Simulation summary

- Ag3Zn2F7 (I4/mmm), at 8 GPa: r²SCAN (remark: doubtful) direction-averaged hole mass mh (harmonic mean) 3.511 m_e
- ScInAlN3 (P3m1), -2.4% uniaxial strain along [0001]: GGA-PBEsol direction-averaged hole mass mh (harmonic mean) 0.541 m_e, elastic strain energy 2.850 meV/atom, σ_uniaxial (tensile > 0) -2.559 GPa